Calculated properties

* gaseous Ir(PF3)⁺, triplet, cation of: (trifluorophosphine)iridium: ωB97X-D3(BJ) d(Ir–P) 2.155 angstrom